bare W(110), reaction Hf(NMe2)4 → Hf(NMe2)3* + NMe2* (Hf(NMe2)4 = tetrakis(dimethylamido)hafnium) at a full inhibitor layer of (dimethylamino)dimethyl(3,3,3-trifluoropropyl)silane (bound by SiMe2(C2H4CF3)(NMe2) → SiC6H13NF3* + CH3*; 1.3 per nm²), 1.48 nm² cell
functional: rev-vdW-DF2//r²SCAN+rVV10
remark: not checked against measurements; the inhibitors move aside, over an unknown barrier
ΔE_rxn (separated reactants → adsorbed products): -0.36 eV

amorphous HfO2 film surface with an areal OH density of 6.7/nm², reaction O-H* + acetone → O-(acetone·H)*, simulation cell cross-section 1.19 nm²
functional: rev-vdW-DF2//r²SCAN+rVV10
remark: not checked against measurements; includes a surface proton's move; one patch of a glass that a learned potential made
ΔE_rxn (separated reactants → adsorbed products): -0.46 eV